Task: estimate the r²SCAN+rVV10 result for a (112̄0) slab of Sb₂TeS₂ [R3m, rhombohedral].
Answer: surface energy σ 0.44 J/m2

Q: What does AMSET (on HSE06's bands) give for Tl₂HgS₄ [I4̄, tetragonal] (wavelength: 940, thickness: 800, diameter: 10, bias: 2.8, gap: HSE06, bands: hse06, shift: -0.25) (remark: with an input set by hand)?
A: The electron mobility in the photodiode is 234.7 cm²/(V s) and the mobility μ_p of holes in the photodiode material is 20.8 cm²/(V s).

Task: estimate the HSE06 result for MgTlSb [P4/nmm, tetragonal].
Answer: calculated band gap 0.49 eV

Q: What does strained cells' levels (r²SCAN, without spin-orbit coupling) give for Tl₂ZnSiTe₄ [I4̄2m, tetragonal] (temperature: 600, bands: hse06, carriers: electrons, doping: 19)?
A: The deformation potential Ξ of the conduction band is 3.6 eV.